DFT results

Experimentally, MnRbF3 (Pm-3m) has a shear modulus of 34 GPa (cubic perovskite), a Poisson's ratio of 0.284 (perovskite, 300 K, Hill average of measured single-crystal constants, ultrasonic pulse), a longitudinal speed of sound of 5.115 km/s (cubic perovskite, 300 K, isotropic Hill average of measured single-crystal elastic constants, ultrasonic pulse) and a transverse speed of sound of 2.81 km/s (perovskite structure, polycrystal). PBE+U gives perovskite MnRbF3 a largest spin moment on one atom of 4.544 μB, a shear modulus (Hill average) of 33.09 GPa, a Young's modulus (Hill average) of 84.72 GPa, a Poisson's ratio (Hill average) of 0.280, a longitudinal speed of sound in a polycrystal of 5.144 km/s and a transverse speed of sound in a polycrystal of 2.843 km/s.
r2SCAN meta-GGA predicts that Mo4Mn2TlO17 (P-3m1) has a largest spin moment on one atom of 2.590 μB.
r2SCAN meta-GGA predicts that Pt3VO4F3 (R3) has a largest spin moment on one atom of 0.000 μB.
DFT (PBE) predicts that Sc2FeAlO6 (C2/m) (remark: doubtful) has a largest spin moment on one atom of 1.894 μB.
r2SCAN meta-GGA predicts that the lead vanadium fluoride PbV2F8 (I4/mmm, tetragonal) has a largest spin moment on one atom of 1.900 μB.
r²SCAN+rVV10 gives a 2D form of VOCl (+2% biaxial strain in its plane) a largest spin moment on one atom of 1.880 μB.
DFT (PBE) gives the barium iron tin oxide Ba2FeSnO6 (P4/mmm, tetragonal) a largest spin moment on one atom of 3.057 μB.
r2SCAN meta-GGA gives the barium manganese oxide BaMn2O4 (Cmcm, orthorhombic) a largest spin moment on one atom of 3.780 μB.